Simulation summary

When LiSc2Cu3P4 (P3m1) is calculated with r2SCAN+rVV10, the total solar absorptance of a smooth, flat surface is 53 %, the localised surface plasmon Q factor (−ε1/ε2) for 1550 nm light is 1.89, the optical reflectance for 1550 nm light is 86 % and the difference in reflectivity between polarization directions at a wavelength of 1550 nm is 9 points.